DFT results

| crystal | symmetry | case | experimental value | method | remark | surface energy [J/m²] |
|---|---|---|---|---|---|---|
| SrRu₂GeAs | I4mm, no. 107 | (100)-oriented surface, 6.3 Å thick layer | - | PBEsol | - | 1.71 |
| Ag2Al | C2/c | (001) surface, 4.6 Å film | - | PBEsol | - | 0.96 |
| Mg₃Rh₂Zn₄ | C2/m, no. 12 | (100)-oriented surface, 16.6 Å thick layer | - | SevenNet-l3i5 (machine-learned potential) | - | 1.13 |
| Mg₂Pd₃Sb | P3̄m1, no. 164 | (101̄0)-oriented surface, 11.7 Å thick layer | - | LDA | doubtful: it includes the strain energy of another functional's geometry | 1.42 |
| Cd4ZnSe2Te3 | Imm2 | (010) surface, 8.8 Å film | - | MACE-MPA-0 (machine-learned potential) | - | 0.20 |
| SrCa₂Ga₂ | P4/mbm, no. 127 | (101)-oriented surface, 7.7 Å thick layer | - | BLYP | doubtful: it includes the strain energy of another functional's geometry | 0.54 |
| FeCoNi₃ | I4mm, no. 107 | (110)-oriented surface, 6.9 Å thick layer | - | TM | doubtful: it includes the strain energy of another functional's geometry | 2.93 |
| Hf3RhAu2Al3 | P-62m | (10-10) surface, 11.5 Å film | - | r²SCAN | - | 2.05 |
| SrAgBiSe₃ | P2₁/m, no. 11 | (010)-oriented surface, 6.3 Å thick layer | - | LDA | doubtful: it includes the strain energy of another functional's geometry | 0.69 |
| MgCd3Te4 | Cm | (010) surface, 4.6 Å film | - | PBEsol | - | 0.24 |
| KAgInCl₆ | C2, no. 5 | (100)-oriented surface, 13.8 Å thick layer | - | r²SCAN+SOC | doubtful: it includes the strain energy of another functional's geometry | 0.15 |
| BaPdTe | I41md | (100) surface, 9.2 Å film | - | HSE06 | doubtful: it includes the strain energy of another functional's geometry | 0.74 |
| Ba₃CaMg₂ | P4/mmm, no. 123 | (101)-oriented surface, 8.2 Å thick layer | - | HSE06 | doubtful: it includes the strain energy of another functional's geometry | 0.43 |
| NaAg₂Cl₃ | I4/mmm, no. 139 | (100)-oriented surface, 7.8 Å thick layer | - | HSE06 | - | 0.27 |
| Hf₂CN₄ | P3̄m1, no. 164 | (112̄0)-oriented surface, 8.8 Å thick layer | - | SevenNet-0 (machine-learned potential) | - | 1.20 |
| NiB₄ | R3̄m, no. 166 | (112̄0)-oriented surface, 5.8 Å thick layer | - | HSE06 | doubtful: it includes the strain energy of another functional's geometry | 2.48 |
| niobium (Nb) | Fd3̄m, no. 227 | (111)-oriented surface, 15.4 Å thick layer | Nb (Im-3m): mean surface energy = 2.1 J/m² (high temperature, near melting point) | HSE06 | doubtful: it includes the strain energy of another functional's geometry | 2.58 |
| Sc2PBi | P63/mmc | (11-20) surface, 5.7 Å film | - | r²SCAN | - | 1.21 |
| Mg2Rh | P-62m | (10-10) surface, 12.9 Å film | - | r²SCAN | - | 1.21 |
| ZrNbNiSi₂ | C2/m, no. 12 | (001)-oriented surface, 8.2 Å thick layer | - | HSE06 | doubtful: it includes the strain energy of another functional's geometry | 2.13 |
| CaPtCuGa₂ | I4̄m2, no. 119 | (100)-oriented surface, 6.2 Å thick layer | - | r²SCAN | - | 1.06 |
| Mg₃IrCu₂ | P3̄m1, no. 164 | (101̄0)-oriented surface, 7.6 Å thick layer | - | LDA | doubtful: it includes the strain energy of another functional's geometry | 1.48 |
| AgSn5 | Cmmm | (100) surface, 7.5 Å film | - | GAM | doubtful: it includes the strain energy of another functional's geometry | 0.47 |
| Ga5PAs2Sb2 | I-4m2 | (100) surface, 8.2 Å film | - | SevenNet-0 (machine-learned potential) | - | 0.44 |